Simulation summary

With r2SCAN ΔSCF on r2SCAN+rVV10 geometries, we obtain for a surface F atom (bonded to Hf; 0.5 Å below the adsorbate-free surface's top heavy atom) beside intact adsorbed hexafluoroacetylacetone (enol) on fluorinated (1̄11) surface of monoclinic HfO₂ with 18.3 F atoms per nm² (surface coverage 0.76 nm⁻²) (remark: its lab check passed, but had no case like this; the surface is metastable, as it has a lower form; a bond of the surface opens) a F 1s core-electron binding energy (CEBE) from the adsorbate-free substrate's vacuum level on a scale anchored to one measured line of 691.20 eV.
Calculations on an F atom (bonded to Al of the surface) of reacted XeF2 (split into Xe (with no bond to the surface) and 2 × F (on Al)) on amorphous Al₂O₃ with 7.2 OH groups/nm² (surface coverage 0.90 nm⁻²) with r2SCAN ΔSCF on r2SCAN+rVV10 geometries (remark: its lab check passed, but had no case like this; one small patch, and a learned potential made the glass; the surface is metastable, as it has a lower form; other products may be lower) yield a F 1s core-electron binding energy (CEBE) from the adsorbate-free substrate's vacuum level on a scale anchored to one measured line of 689.85 eV.
Calculations on an F atom (in C4F5; bonded to C; F-C 1.31 Å; one of 4 alike) of reacted hexafluorobutadiene (split into C4F5 (on Si) and F (on Si)) on H–Si(100)(2×1) with one Si–H bond per dimer atom (surface coverage 0.85 nm⁻²) with PBEsol ΔSCF on r2SCAN+rVV10 geometries (remark: its lab check passed, but had no case like this; other products may be lower) yield a F 1s core-electron binding energy (CEBE) from the adsorbate-free substrate's vacuum level on a scale anchored to one measured line of 692.84 eV.
Calculations on an F atom (bonded to Si of the surface) of reacted F2 (split into F (on Si) and CH3F (with CH3 from the slab, with no bond to the surface)) on amorphous SiO₂ surface at a coverage of 4.1 Si-CH₃ groups per nm² (surface coverage 0.69 nm⁻²) with r2SCAN ΔSCF on r2SCAN+rVV10 geometries (remark: its lab check passed, but had no case like this; one small patch, and a learned potential made the glass; other products may be lower) yield a F 1s core-electron binding energy (CEBE) from the adsorbate-free substrate's vacuum level on a scale anchored to one measured line of 691.66 eV.